First-principles data

Compound; System; Functional; Remark; Result
MoO2I2* dissociation to MoO2I* + I* on Si/Mo(321) with 5.4 Si atoms/nm²; 1.11 nm² cell; harmonic transition-state theory on RPBE//rev-vdW-DF2; may be too fast, as any rise to the separated fragments isn't counted; log10 γ at 300 °C, γ = reaction probability per gas-surface collision 0.0
reaction Rh(C2H4)2(Cp)* → Rh(C2H4)(Cp)* + C2H4* on Rh(211) precovered with 1.7 (Cp) per nm²; 1.78 nm² cell; harmonic transition-state theory on optB88-vdW//rev-vdW-DF2; "the same calculation in rev-vdW-DF2 missed its lab check on clean surfaces' barriers; the layer rearranges into a higher form than its reference, and a lower one may exist; the search may have missed a lower arrangement of the layer; may be too fast, as any rise to the separated fragments isn't counted"; log10 γ (reaction probability per gas-phase collision with the surface, no blocking by the layer, 300 °C) 0.0
CH3CH2I* dissociation to C2H5* + I* on O/Ru(0001) with 9.8 O atoms/nm²; 1.02 nm² cell; harmonic transition-state theory on rev-vdW-DF2; "this method missed its lab check on clean surfaces' barriers; a structure isn't fully relaxed; any barrier to entering the layer is left out"; log10 γ (reaction probability per gas-phase collision with the surface, no blocking by the layer, 300 °C) 0.0